Simulation summary

orthorhombic Zr3N2O3 (No. 36) / DFT-PBEsol (remark: doubtful: it includes the strain energy of another functional's geometry) / formation enthalpy: -2.7 eV atom⁻¹
monoclinic Mo3ReS4Se4 (No. 6) / DFT-PBE (remark: doubtful: it includes the strain energy of another functional's geometry) / formation enthalpy: -0.6 eV atom⁻¹
monoclinic LiAlSbNbO6 (No. 6) / DFT-r2SCAN (remark: doubtful: it includes the strain energy of another functional's geometry) / formation enthalpy: -2.4 eV atom⁻¹
monoclinic Zn7HgTe8 (No. 6) / RPBE / formation enthalpy: -0.4 eV atom⁻¹
Sn4GeS3Te2 (Cm) / DFT (LDA) (remark: doubtful: it includes the strain energy of another functional's geometry) / formation enthalpy: -0.4 eV atom⁻¹
CuO (Cmce) / DFT-r2SCAN (remark: doubtful: it includes the strain energy of another functional's geometry) / formation enthalpy: -0.6 eV atom⁻¹ [experiment: CuO (monoclinic, C2/c): formation enthalpy = -155 kJ/mol, or -0.803 eV/atom (298 K)]
monoclinic Ti2ZrHfSe8 (No. 6) / DFT-PBE / formation enthalpy: -1.1 eV atom⁻¹
rhombohedral Ga3In2SbAs4 (No. 160) / DFT-PBEsol / formation enthalpy: -0.2 eV atom⁻¹
HfSnO4 (P2/c) / MACE-MPA-0 (machine-learned potential) / formation enthalpy: -2.7 eV atom⁻¹
trigonal In9ScLa2 (No. 164) / PET-OMAD-S (machine-learned potential) / formation enthalpy: -0.4 eV atom⁻¹
orthorhombic VHf2Sb3 (No. 63) / DFT-PBE / formation enthalpy: -0.4 eV atom⁻¹
monoclinic Sn4Se5S3 (No. 8) / DFT-r2SCAN / formation enthalpy: -0.4 eV atom⁻¹
VTa2NbSe8 (Pmmm) / DFT-r2SCAN (remark: doubtful: it includes the strain energy of another functional's geometry) / formation enthalpy: -0.7 eV atom⁻¹
orthorhombic Au7GdCs2 (No. 63) / PBE+U / formation enthalpy: -0.3 eV atom⁻¹
cubic ScInRb2F6 (No. 225) / PET-MAD-S 1.6 (machine-learned potential) / formation enthalpy: -3.3 eV atom⁻¹
monoclinic CdMg5O6 (No. 8) / PBE+D3(BJ) (remark: doubtful: it includes the strain energy of another functional's geometry) / formation enthalpy: -2.5 eV atom⁻¹
In2GaAlAs4 (R3m) / DFT (LDA) (remark: doubtful: it includes the strain energy of another functional's geometry) / formation enthalpy: -0.3 eV atom⁻¹
Sn2C3 (R3m) / vdW-DF (remark: doubtful: it includes the strain energy of another functional's geometry) / formation enthalpy: 1.3 eV atom⁻¹
Sc3B5N8 (P3m1) / r2SCAN+D3(BJ) / formation enthalpy: -0.5 eV atom⁻¹
In6GeSSe4, 2D slab / DFT (LDA) (remark: doubtful: it includes the strain energy of another functional's geometry) / formation enthalpy: -0.3 eV atom⁻¹
VFeN2 (P-4m2) / MACE-MPA-0 (machine-learned potential) / formation enthalpy: -0.5 eV atom⁻¹
tetragonal ZnNi2Rb3F9 (No. 123) / PBE+U / formation enthalpy: -2.7 eV atom⁻¹
tetragonal Zn2Ti (No. 139) / DFT-PBE (remark: doubtful: it includes the strain energy of another functional's geometry) / formation enthalpy: -0.2 eV atom⁻¹
Ni3Sn (Fm-3m) / DFT-PBEsol (remark: doubtful: it includes the strain energy of another functional's geometry) / formation enthalpy: -0.1 eV atom⁻¹ [experiment: Ni3Sn (MgCd3 type, P63/mmc): formation enthalpy = -24.6 kcal/mol (298 K)]
trigonal AlTi3HfN3 (No. 164) / PET-OMat-S (machine-learned potential) / formation enthalpy: -1.5 eV atom⁻¹
cubic WK2O4 (No. 227) / DFT-PBE / formation enthalpy: -2.2 eV atom⁻¹ [experiment: WK2O4 (C2/m): formation enthalpy = -1510.3 kJ/mol]
tetragonal Fe4Ca7Ge13 (No. 83) / DFT-PBE / formation enthalpy: -0.4 eV atom⁻¹
tetragonal SnInAu6 (No. 123) / LAK / formation enthalpy: 0.0 eV atom⁻¹
brucite-type H2NiO2, initially C2/m / rev-vdW-DF2 / formation enthalpy: -0.9 eV atom⁻¹ [experiment: formation enthalpy = -530 kJ/mol, or -1.1 eV/atom]
monoclinic WHf3Ge3Si5 (No. 3) / DFT-PBE / formation enthalpy: -0.4 eV atom⁻¹
Ag3Cu2AuSn2 (R3m) / DFT-PBEsol / formation enthalpy: 0.0 eV atom⁻¹
InB3N2As2 (R3m) / PET-OMat-S (machine-learned potential) / formation enthalpy: 0.1 eV atom⁻¹